Calculated properties

[PBEsol] CaYSc2Se4 (space group P2/m), Pb_Ca defect, 1 in 4: substitutional energy = 3.80 eV
[r²SCAN+rVV10] V2Pt3Se5Te5 (space group Cm), sheet, 1 layer: electronic density of states near the Fermi level (within about 0.2 eV) = 0.238 states/eV per atom, spin polarisation near the Fermi level = 20.91 %, largest local magnetic moment (spin contribution) = 1.390 Bohr magnetons
[r2SCAN] (100)-oriented Mn4RhCo3 surface (space group I4/mmm), 4.0 Å film: calculated energy gap = 0.00 eV
[PET-OMat-S (machine-learned potential)] LaZnNiGe2 (space group I-4m2): elastic tensor component C44 = 32.08 GPa, VRH Poisson's ratio = 0.309, v_L (polycrystal) = 4.443 km/s, v_t (polycrystal) = 2.337 km/s, Debye temperature (elastic) = 294.4 K
[PBEsol] Mg5Pd6Sn (space group P2/m), Zn substituting for Pd (next to 7 Mg, 6 Pd and 1 Sn), 1 in 12: electronic density of states near the Fermi level (within about 0.4 eV) = 0.357 states/eV per atom
[HSE12] (100)-oriented TbNi2B2C surface (space group I4/mmm), 7.0 Å film: magnetic moment = 1.06 μ_B/atom
[HSEsol+SOC] Hf2ZrIn3, (010) film, about 13 Å thick ({110} on the underlying tetragonal axes), with Sn for the outermost In: WF = 3.76 eV
[r2SCAN] Li4SSe (space group P4/mmm), Se_i^× defect, 48-atom cell: max. displacement of host atoms = 1.020 Å